Crystal; Symmetry; Case; Functional; Remark; Result
Ti2AlC; P63/mmc; cleavage on the (10-10) plane, MAX-phase structure, a corrugated cut whose sides interlock by 0.88 Å, with Al outermost on both sides; DFT (r2SCAN); "r2SCAN probably overstates the clean faces' magnetism; this cut was chosen for its relaxed work, and a flat one may break fewer bonds"; "tensile stress across the cleavage plane when rigidly opened by 0.15 Å 16.8 GPa; tensile stress across the cleavage plane when rigidly opened by 0.3 Å 26.2 GPa; tensile stress across the cleavage plane when rigidly opened by 0.45 Å 30.3 GPa; tensile stress across the cleavage plane when rigidly opened by 0.56 Å 31.1 GPa; tensile stress across the cleavage plane when rigidly opened by 0.6 Å 30.9 GPa; tensile stress across the cleavage plane when rigidly opened by 0.8 Å 28.6 GPa"
amorphous 1:4:1 indium-gallium-zinc oxide; -; "13 O atoms (those within 4 Å of the defect) at interstitial H (charge -1; as H on metal; nearest metals Zn at 1.6 Å, Ga at 1.8 Å, Ga at 2.4 Å, Ga at 2.8 Å and Ga at 2.9 Å)"; DFT (r2SCAN); "not checked against measurements; a learned potential made the glass; usually not the lowest form at this charge; includes a lasting rearrangement of the glass; without the cell's charged background, about 0.2 eV higher per unit of positive charge"; site-averaged initial-state O 1s CLBE shift relative to the same sites without the defect -0.13 eV
amorphous 2:1:3 indium-gallium-zinc oxide; -; "O atom (bonded to 2 In, 1 Ga and 1 Zn; 2.81 Å from the defect) at interstitial H (charge -1; as a hydroxyl; nearest metals Zn at 2.4 Å, Ga at 2.4 Å, Zn at 2.4 Å, Zn at 2.7 Å and Ga at 3.1 Å)"; HSE06 on r2SCAN geometries; "such values missed their lab check; a learned potential made the glass; it may ionize in a larger cell; metals trap two of the electrons, and in HSE06 such forms are almost never as stable as charge +1"; ¹⁷O quadrupolar coupling constant C_Q 3.61 MHz
oxidation of Si(SiH3)(OH)2-H at its Si-H bond by H2O2 with added HCl in aqueous solution (cluster model of Si); -; 3 additional explicit water molecules, 1 M preassociated etchant, stepwise oxidation; ωB97M-V/C-PCM//B3LYP-D4; this method missed its lab check; "ΔG‡(25 °C, largest rise from reactants or any earlier minimum) 102.7 kJ/mol; decadic logarithm of the Eyring–Polanyi rate per bond in s⁻¹ at 25 °C with the pre-formed etchant complex at 1 mol dm⁻³ -5.2"
step SiH2OCH(CH3)2* → CH3CH(CH3)O* + SiH2* on the (131) surface of C54-TiSi2 (a < b < c) with Si/Ti termination; -; -; optB88-vdW//rev-vdW-DF2; not checked against measurements; energy of reaction with all species adsorbed separately -0.35 eV
ordered Hf0.5Zr0.5O2; Pc, No. 7; La-Si pair (La_Zr–Si_Hf), polar orthorhombic polymorph, (001) planes occupied alternately by hafnium and zirconium, defect with net charge 0, electron spin 1/2 and symmetry close to C1; PBEsol on HSE06 geometries; a lower, rearranged state exists; "spin population summed over all Hf atoms -0.01 electrons; spin population summed over all La atoms 0.00 electrons; spin population summed over all O atoms 1.02 electrons; spin population summed over all Si atoms 0.00 electrons; spin population summed over all Zr atoms -0.01 electrons"
gas-phase ligand-exchange reaction TiH2F2 + AlH3 → TiH3F + AlH2F; -; -; r2SCAN-D4//ωB97X-D3(BJ); not checked against measurements; enthalpy of reaction at 298 K 53.4 kJ/mol
RhF6 on the Si-terminated RhSi(011) surface (MnP type, axes b < a < c) with a precoverage of 10.1 F per nm²; -; cell cross-section 1.58 nm^2; optB88-vdW//rev-vdW-DF2; "the same calculation in rev-vdW-DF2 missed its lab check on clean surfaces; the surface itself rearranges; it may split as it lands; the layer has a lower arrangement that the search missed; may include a further rebuilding of the surface"; surface binding energy of the adsorbate, Eb (negative if bound) -5.96 eV